DFT results

PBEsol on HSE06 geometries run on c-In₂O₃, pair made of an aluminum-for-indium substitution and a nitrogen-for-oxygen substitution, charge +2, spin 1/2, on the In site with 6 O at a mean 2.19 Å, about C1 symmetry, nucleus: In with 6 O at 2.10 to 2.28 Å, 3.18 Å from the atom with the most spin finished: quadrupolar coupling constant C_Q of ¹¹⁵In = 189 MHz, site spin magnetisation (Voronoi-cell integration) = 0.006 electrons